Simulation summary

## Li2CaGeO4 (lithium calcium germanate) (I-42m), (100) surface, 12.8 Å film
PBEsol results
mean nearest-neighbour distance: 1.875 angstrom
film thickness measured between the outermost atomic centers: 12.20 angstrom
minimum interatomic distance: 1.745 angstrom

## rock-salt gadolinium monosulfide (110), 3.9 Å film
PBEsol results
remark: not the ground state
mean nearest-neighbour distance: 2.642 angstrom
film thickness measured between the outermost atomic centers: 2.139 angstrom
minimum interatomic distance: 2.642 angstrom

## rock-salt KCl (Fm-3m), (110) surface, 20.3 Å film
PBE results
mean nearest-neighbour distance: 3.136 angstrom
film thickness measured between the outermost atomic centers: 17.98 angstrom
minimum interatomic distance: 3.074 angstrom

## Pt3S2Se4 (C2/m), (010) surface, 5.6 Å film
PBEsol results
mean nearest-neighbour distance: 2.406 angstrom
film thickness measured between the outermost atomic centers: 3.408 angstrom
minimum interatomic distance: 2.400 angstrom

## Co2B (dicobalt boride), (101)-oriented film, about 8 Å thick, with P for the outermost B
PBEsol results
mean nearest-neighbour distance: 2.072 angstrom
vertical distance between the top and bottom atoms: 7.195 angstrom
separation between a replacement atom and the closest atom in the rest of the thin film: 2.143 angstrom

## ordered Ge0.5Si0.5O2 (110) (C2221), 10.2 Å film
PBE results
mean nearest-neighbour distance: 1.668 angstrom
film thickness measured between the outermost atomic centers: 6.896 angstrom
minimum interatomic distance: 1.631 angstrom

## HfCoNiSi2 (100) (I-4m2), 3.7 Å film
PBEsol results
mean nearest-neighbour distance: 2.239 angstrom
film thickness measured between the outermost atomic centers: 2.998 angstrom
minimum interatomic distance: 2.187 angstrom

## Co3Pd2, (001)-oriented film, about 8 Å thick ({210} on the underlying cubic axes), with Ag for the outermost Pd
PBEsol results
mean nearest-neighbour distance: 2.449 angstrom
vertical distance between the top and bottom atoms: 7.592 angstrom
separation between a replacement atom and the closest atom in the rest of the thin film: 2.624 angstrom

## ordered Ga0.5Al0.5Sb (010) (Pmc21), 22.7 Å film
PBE results
mean nearest-neighbour distance: 2.679 angstrom
film thickness measured between the outermost atomic centers: 20.82 angstrom
minimum interatomic distance: 2.617 angstrom

## Hf4CN2 (100) (I4/mmm), 4.5 Å film
LDA results
mean nearest-neighbour distance: 2.201 angstrom
film thickness measured between the outermost atomic centers: 2.384 angstrom
minimum interatomic distance: 2.168 angstrom

## O3-lithium cobalt dioxide (11-20), 8.4 Å film
PBEsol results
mean nearest-neighbour distance: 1.894 angstrom
film thickness measured between the outermost atomic centers: 6.886 angstrom
minimum interatomic distance: 1.843 angstrom

## AlNi, (110)-oriented film, about 10 Å thick, with Sn for the outermost Al
PBE results
mean nearest-neighbour distance: 2.481 angstrom
vertical distance between the top and bottom atoms: 9.190 angstrom
separation between a replacement atom and the closest atom in the rest of the thin film: 2.588 angstrom

## TiMo3CN (Imm2), (100) surface, 6.4 Å film
PBE results
mean nearest-neighbour distance: 2.056 angstrom
film thickness measured between the outermost atomic centers: 4.534 angstrom
minimum interatomic distance: 1.983 angstrom

## zinc-blende indium monoantimonide (110) (F-43m), 9.4 Å film
PBE results
mean nearest-neighbour distance: 2.856 angstrom
film thickness measured between the outermost atomic centers: 7.663 angstrom
minimum interatomic distance: 2.844 angstrom

## TiSi (titanium monosilicide) (Cmmm), (100) surface, 12.7 Å film
PBEsol results
mean nearest-neighbour distance: 2.610 angstrom
film thickness measured between the outermost atomic centers: 10.90 angstrom
minimum interatomic distance: 2.589 angstrom

## alpha-cristobalite-like carbon dioxide (100), 4.0 Å film
LDA results
mean nearest-neighbour distance: 1.241 angstrom
film thickness measured between the outermost atomic centers: 4.487 angstrom
minimum interatomic distance: 1.186 angstrom